Calculated properties

Task: estimate the r2SCAN result for a neutral Sc vacancy (12-fold site) in Sc8Te [P-62m] (27-atom cell).
Answer: D(E) averaged from about 0.4 eV below to about 0.4 eV above EF 1.113 states/eV per atom

Q: What does LDA give for Ti3GeO8 [P2]?
A: The calculated max. energy gap near EF is 2.026 eV and the calculated energy gap between occupied and unoccupied states is 2.026 eV.

Task: estimate the HSE06 result for a (10-10)-oriented film of Au5Al (thickness ≈ 13 Å, indexed as {11-20} in the underlying hexagonal cell, Ag substituted for the outermost Au).
Answer: calculated electronic band gap 0.0 eV

Task: estimate the HSE06 result for Co_{Sb} in famatinite Cu3SbS4 (1 out of 4).
Answer: largest single-site spin moment (m_max) 2.208 Bohr magnetons

Task: estimate the HSE06 result for the (001) surface of CoGeO3 [C2/c] (7.4 Å film).
Answer: total magnetic moment per atom 0.6 μB per atom

Task: estimate the rVV10 result for Pt_{Sn} in ZrSnS2Se2 [C2/m, No. 12] (1 out of 6).
Answer: D(E) averaged from about 0.4 eV below to about 0.4 eV above EF 0.250 states/eV per atom

Task: estimate the MACE-MPA-0 (machine-learned potential) result for MgNi2Al [P4/mmm, No. 123].
Answer: lowest zone-center optical phonon frequency (negative if imaginary) 142.8 cm⁻¹

Q: What does rVV10 give for a freestanding sheet of Ti3Te2 [I4/mmm, No. 139] (layer count 1)?
A: The cleavage energy Ecl is 0.5 J/m^2.